Computed values

ZrSe2 [P-3m1, No. 164], at 3 gigapascals by r2SCAN+rVV10 -> average volume per atom 23.9 Å³/atom
IrPt [Pm-3m, No. 221] by revTPSS -> mean density of states in a window of roughly ±0.2 eV centred on E_F 1.480 states/eV per atom, mean Fermi velocity ⟨v_F⟩ 3.682 10⁵ m/s, ΔE relative to Cmmm 179.2 meV/atom